First-principles data

Formula  Space group  System  Theory  Remark  Result
niobium platinum germanide NbPtGe  Pnma  -  DFT (r2SCAN)  -  mean density of states in a window of roughly ±0.4 eV centred on E$_{F}$ 0.555 states/eV per atom
Ag5AuIn4Sb4  P-1  -  DFT-PBEsol  doubtful: the cells may differ in a second way, such as a distortion that only some of them made, so their differences needn't come from the stated change  average volume per atom 23 Å³/atom
ilmenite-type magnesium metagermanate  R$\bar{3}$  Mo substitutional on Mg, site fraction 1/8  DFT (r2SCAN)  -  total magnetic moment per cell 2.074 μB
TiS$_{3}$ (titanium trisulfide)  P2$_{1}$/m  Ge substitutional on S (site 2 of 3), site fraction 1/24  vdW-DF2  doubtful: it includes the strain energy of another functional's geometry  energy of substitution 1.3 eV
ZnPS$_{3}$  P$\bar{1}$  ultrathin sheet, 2-layer slab  GLLB-SC  -  calculated minimum direct band gap 4.855 eV
stannite copper cadmium germanium sulfide  -  (100) slab, 5.5-Å-thick slab  hybrid DFT (HSE06)  -  E$_{vac}$ − E$_{CBM}$ 4.5 eV
CdZn$_{2}$Se$_{2}$Te  P3m1  (11$\bar{2}$0) slab, 8.4-Å-thick slab  DFT-PBEsol  -  calculated minimum direct band gap 1.604 eV
Sr2FeAlO6  P4/mmm  Si substituting for Al, 1 in 4  DFT (r2SCAN)  -  energy of substitution -0.7 eV
Si$_{6}$CGe$_{5}$  C222  neutral Ge self-interstitial, relative to the pure elements, supercell of 24 atoms  mBEEF  doubtful: it includes the strain energy of another functional's geometry  formation energy E$_{f}$ 3.5 eV
La2PTe  R3m  neutral P vacancy, 28-atom cell, from the pure elements  DFT (r2SCAN)  -  formation energy E$_{f}$ 4.5 eV
scandium indium antimonide Sc$_{10}$In$_{3}$Sb$_{3}$  P$\bar{6}$2m  -  AM05  -  mean density of states in a window of roughly ±0.4 eV centred on E$_{F}$ 0.858 states/eV per atom
intermetallic Ta$_{3}$W  R$\bar{3}$m  neutral Ta antisite on the W site, 32-site supercell, μ_W at the W-rich limit  r²SCAN+SOC  doubtful: it includes the strain energy of another functional's geometry  formation energy E$_{f}$ 0.1 eV
lithium thallium bromide Li$_{3}$Tl$_{2}$Br$_{5}$  C2/m  neutral vacant Li site (4-fold site), relative to the pure elements, supercell of 30 atoms  hybrid DFT (HSE06)  doubtful: it includes the strain energy of another functional's geometry  formation energy E$_{f}$ 4.3 eV
copper bismuth sulfide CuBi$_{2}$S$_{4}$  C2/m  -  DFT-PBEsol  -  mean density of states in a window of roughly ±0.4 eV centred on E$_{F}$ 0.456 states/eV per atom
BiSbSeTe$_{2}$  R$\bar{3}$m  ultrathin sheet, 3-layer slab  HISS+SOC  -  VBM depth below vacuum 5.2 eV
magnesium rhodium silicide Mg$_{2}$RhSi  P6$_{3}$/mmc  -  PBEsol+DMFT  -  largest paramagnetic-state d-shell local moment at long times 0.033 μB; largest instantaneous d-shell moment m$_{inst}$ 1.040 μB; effective mass enhancement 1.026
titanium gallium oxide Ti$_{3}$Ga$_{2}$O  P4$_{1}$32  Al substitutional on Ga, site fraction 1/8  hybrid DFT (HSE06)  -  mean density of states in a window of roughly ±0.4 eV centred on E$_{F}$ 0.260 states/eV per atom
MgCrPd6  P4/mmm  neutral Pd vacancy (next to 4 Cr and 8 Pd), 32-atom cell  DFT-PBEsol  -  mean density of states in a window of roughly ±0.4 eV centred on E$_{F}$ 0.928 states/eV per atom; total magnetic moment per cell 0.000 μB; largest atomic spin magnetic moment 2.770 μB
double perovskite Sr2AlTaO6  Fm-3m  As substituting for Al, 1 in 4  hybrid DFT (HSE06)  -  calculated energy gap between occupied and unoccupied states 2.757 eV
intermetallic NiCu$_{7}$  P2/m  -  r²SCAN+rVV10  -  mean density of states in a window of roughly ±0.4 eV centred on E$_{F}$ 0.417 states/eV per atom
Cd$_{4}$S$_{3}$Se  Pmn2$_{1}$  (010) slab, 14.4-Å-thick slab  hybrid DFT (HSE06)  -  VBM depth below vacuum 6.4 eV
rubidium sodium gold antimonide Rb$_{3}$Na$_{2}$AuSb$_{2}$  R$\bar{3}$m  -  r²SCAN+D4  -  average volume per atom 34 Å³/atom
orthorhombic palladium disulfide  Pbca  ultrathin sheet, 1 layer thick  rev-vdW-DF2  -  E$_{vac}$ − E$_{CBM}$ 4.5 eV
intermetallic Pt$_{5}$Al  P4/mmm  (110) slab, 9.8-Å-thick slab  DFT (r2SCAN)  -  specific surface energy 1.9 J/m^2